Computed values

With r2SCAN+D4, we obtain for the (10-12) surface of hexagonal C6O3N6 (space group P6_3/m) a surface formation energy of 0.09 J/m^2.
With DFT-r2SCAN, we obtain for the (100) surface of cubic CaPb7 (space group Fm-3m) a surface formation energy of 0.39 J/m^2.
With DFT-r2SCAN, we obtain for the (001) surface of tetragonal LaTh2Si6 (space group I4_1/amd) a surface formation energy of 0.88 J/m^2.
Calculations on the (110) surface of A15 Mo3Si with DFT-r2SCAN yield a surface formation energy of 2.77 J/m^2.
With DFT-r2SCAN, we obtain for the (001) surface of anticotunnite Cs2Se a surface formation energy of 0.19 J/m^2.
With DFT-r2SCAN, we obtain for the (111) surface of cubic LiBC4N4 (space group P-43m) (remark: may be polar) a surface formation energy of 0.39 J/m^2.
Calculations on the (213) surface of tetragonal Ir2HfIn (space group I4/mmm) with DFT-r2SCAN yield a surface formation energy of 2.06 J/m^2.
With r2SCAN+U, we obtain for the (100) surface of monoclinic Mg2Mn3O8 (space group C2/m) a surface formation energy of 1.00 J/m^2.
Calculations on the (110) surface of tetragonal Hf5Te4 (space group I4/m) with DFT-r2SCAN yield a surface formation energy of 0.53 J/m^2.
With DFT-r2SCAN, we obtain for the (11-20) surface of Rh2Ge3 (space group R-3c) a surface formation energy of 0.94 J/m^2.
Calculations on the (010) surface of orthorhombic TlO(OH) (space group Pmn2_1) with DFT-r2SCAN yield a surface formation energy of 0.66 J/m^2.
Calculations on the (112) surface of tetragonal Zr2Ga (space group I4/mcm) with DFT-r2SCAN yield a surface formation energy of 1.81 J/m^2.